First-principles data

FeAlTeO₆ (#163), T = 600 K; r²SCAN+U; upper cut-off frequency enclosing 50% of the integrated spectral thermal conductivity κ(ω): 99 cm-1; upper cut-off frequency enclosing 90% of the integrated spectral thermal conductivity κ(ω): 312 cm-1
BeAs₂ (#15), T = 300 K; r²SCAN; upper cut-off frequency enclosing 50% of the integrated spectral thermal conductivity κ(ω): 60 cm-1; upper cut-off frequency enclosing 90% of the integrated spectral thermal conductivity κ(ω): 141 cm-1
B20 PdAl, T = 600 K; r²SCAN; upper cut-off frequency enclosing 50% of the integrated spectral thermal conductivity κ(ω): 67 cm-1; upper cut-off frequency enclosing 90% of the integrated spectral thermal conductivity κ(ω): 108 cm-1
LiCoPO₄ (#15), T = 600 K; r²SCAN+U; upper cut-off frequency enclosing 50% of the integrated spectral thermal conductivity κ(ω): 93 cm-1; upper cut-off frequency enclosing 90% of the integrated spectral thermal conductivity κ(ω): 271 cm-1
Ca₂Pd₃O₈ (#166), T = 600 K; r²SCAN; upper cut-off frequency enclosing 50% of the integrated spectral thermal conductivity κ(ω): 84 cm-1; upper cut-off frequency enclosing 90% of the integrated spectral thermal conductivity κ(ω): 213 cm-1
Gd₂W₂O₉ (#2), T = 300 K; r²SCAN; upper cut-off frequency enclosing 50% of the integrated spectral thermal conductivity κ(ω): 46 cm-1; upper cut-off frequency enclosing 90% of the integrated spectral thermal conductivity κ(ω): 220 cm-1
Zr(PO₄)F (#15), T = 300 K; r²SCAN; upper cut-off frequency enclosing 50% of the integrated spectral thermal conductivity κ(ω): 62 cm-1; upper cut-off frequency enclosing 90% of the integrated spectral thermal conductivity κ(ω): 220 cm-1
Rb2NaGaF6 (Fm-3m), at 300 K; r²SCAN; upper cut-off frequency enclosing 50% of the integrated spectral thermal conductivity κ(ω): 50 cm-1; upper cut-off frequency enclosing 90% of the integrated spectral thermal conductivity κ(ω): 101 cm-1
FeSc(AsO4)2 (I-4m2), at 600 K; r²SCAN+U; upper cut-off frequency enclosing 50% of the integrated spectral thermal conductivity κ(ω): 99 cm-1; upper cut-off frequency enclosing 90% of the integrated spectral thermal conductivity κ(ω): 356 cm-1
La₂NHTe (#119), T = 300 K; r²SCAN; upper cut-off frequency enclosing 50% of the integrated spectral thermal conductivity κ(ω): 61 cm-1; upper cut-off frequency enclosing 90% of the integrated spectral thermal conductivity κ(ω): 119 cm-1
MgAl2Te4 (I-42m), at 300 K; r²SCAN+rVV10; upper cut-off frequency enclosing 50% of the integrated spectral thermal conductivity κ(ω): 43 cm-1; upper cut-off frequency enclosing 90% of the integrated spectral thermal conductivity κ(ω): 81 cm-1
Cs3NaPb4 (Cmcm), at 300 K; r²SCAN; upper cut-off frequency enclosing 50% of the integrated spectral thermal conductivity κ(ω): 14 cm-1; upper cut-off frequency enclosing 90% of the integrated spectral thermal conductivity κ(ω): 44 cm-1
MgB₂C₂ (#58), T = 600 K; r²SCAN; upper cut-off frequency enclosing 50% of the integrated spectral thermal conductivity κ(ω): 486 cm-1; upper cut-off frequency enclosing 90% of the integrated spectral thermal conductivity κ(ω): 883 cm-1
La₃WO₆Cl₃ (#176), T = 300 K; r²SCAN; upper cut-off frequency enclosing 50% of the integrated spectral thermal conductivity κ(ω): 51 cm-1; upper cut-off frequency enclosing 90% of the integrated spectral thermal conductivity κ(ω): 230 cm-1
ZnBeS₂ (#160), T = 600 K; r²SCAN; upper cut-off frequency enclosing 50% of the integrated spectral thermal conductivity κ(ω): 71 cm-1; upper cut-off frequency enclosing 90% of the integrated spectral thermal conductivity κ(ω): 205 cm-1
La₄N₂S₃ (#15), T = 300 K; r²SCAN; upper cut-off frequency enclosing 50% of the integrated spectral thermal conductivity κ(ω): 39 cm-1; upper cut-off frequency enclosing 90% of the integrated spectral thermal conductivity κ(ω): 197 cm-1
orthorhombic antiperovskite Ba₃SiO, T = 300 K; r²SCAN+rVV10; upper cut-off frequency enclosing 50% of the integrated spectral thermal conductivity κ(ω): 39 cm-1; upper cut-off frequency enclosing 90% of the integrated spectral thermal conductivity κ(ω): 142 cm-1
Er₂Mn₂O₇ (#227), T = 600 K; r²SCAN+U; upper cut-off frequency enclosing 50% of the integrated spectral thermal conductivity κ(ω): 64 cm-1; upper cut-off frequency enclosing 90% of the integrated spectral thermal conductivity κ(ω): 339 cm-1
Co₂MnSe₄ (#12), T = 300 K; r²SCAN; upper cut-off frequency enclosing 50% of the integrated spectral thermal conductivity κ(ω): 67 cm-1; upper cut-off frequency enclosing 90% of the integrated spectral thermal conductivity κ(ω): 141 cm-1
sodalite-type Li₄Al₃Ge₃O₁₂Br, T = 600 K; r²SCAN; upper cut-off frequency enclosing 50% of the integrated spectral thermal conductivity κ(ω): 39 cm-1; upper cut-off frequency enclosing 90% of the integrated spectral thermal conductivity κ(ω): 120 cm-1
CsV₃O₈ (#11), T = 300 K; r²SCAN; upper cut-off frequency enclosing 50% of the integrated spectral thermal conductivity κ(ω): 47 cm-1; upper cut-off frequency enclosing 90% of the integrated spectral thermal conductivity κ(ω): 337 cm-1
pseudolyonsite (Cu₃V₂O₈), T = 600 K; r²SCAN; upper cut-off frequency enclosing 50% of the integrated spectral thermal conductivity κ(ω): 59 cm-1; upper cut-off frequency enclosing 90% of the integrated spectral thermal conductivity κ(ω): 192 cm-1
MnTi₂O₅ (#15), T = 600 K; r²SCAN+U; upper cut-off frequency enclosing 50% of the integrated spectral thermal conductivity κ(ω): 80 cm-1; upper cut-off frequency enclosing 90% of the integrated spectral thermal conductivity κ(ω): 306 cm-1
ordered Sr₀.₅Ca₀.₅Y₂S₄ (#160), T = 300 K; r²SCAN+rVV10; upper cut-off frequency enclosing 50% of the integrated spectral thermal conductivity κ(ω): 39 cm-1; upper cut-off frequency enclosing 90% of the integrated spectral thermal conductivity κ(ω): 111 cm-1
In(TeO3)Cl (P21/c), at 300 K; r²SCAN+rVV10; upper cut-off frequency enclosing 50% of the integrated spectral thermal conductivity κ(ω): 39 cm-1; upper cut-off frequency enclosing 90% of the integrated spectral thermal conductivity κ(ω): 133 cm-1
LaY(AsO4)2 (I-4), at 600 K; r²SCAN; upper cut-off frequency enclosing 50% of the integrated spectral thermal conductivity κ(ω): 76 cm-1; upper cut-off frequency enclosing 90% of the integrated spectral thermal conductivity κ(ω): 228 cm-1
Sr₂Sn (#62), T = 600 K; r²SCAN; upper cut-off frequency enclosing 50% of the integrated spectral thermal conductivity κ(ω): 33 cm-1; upper cut-off frequency enclosing 90% of the integrated spectral thermal conductivity κ(ω): 89 cm-1
ordered Na₁.₅Li₁.₅FeF₆ (#230), T = 300 K; r²SCAN+U; upper cut-off frequency enclosing 50% of the integrated spectral thermal conductivity κ(ω): 40 cm-1; upper cut-off frequency enclosing 90% of the integrated spectral thermal conductivity κ(ω): 313 cm-1
WMoSe3S (P3m1), at 600 K; r²SCAN+rVV10; upper cut-off frequency enclosing 50% of the integrated spectral thermal conductivity κ(ω): 81 cm-1; upper cut-off frequency enclosing 90% of the integrated spectral thermal conductivity κ(ω): 129 cm-1
Ba₄Cu₂O₇ (#14), T = 300 K; r²SCAN; upper cut-off frequency enclosing 50% of the integrated spectral thermal conductivity κ(ω): 43 cm-1; upper cut-off frequency enclosing 90% of the integrated spectral thermal conductivity κ(ω): 104 cm-1
CrHf₃Se₈ (#166), T = 300 K; r²SCAN+rVV10; upper cut-off frequency enclosing 50% of the integrated spectral thermal conductivity κ(ω): 30 cm-1; upper cut-off frequency enclosing 90% of the integrated spectral thermal conductivity κ(ω): 71 cm-1
ZrSnO₄ (#119), T = 300 K; r²SCAN; upper cut-off frequency enclosing 50% of the integrated spectral thermal conductivity κ(ω): 86 cm-1; upper cut-off frequency enclosing 90% of the integrated spectral thermal conductivity κ(ω): 250 cm-1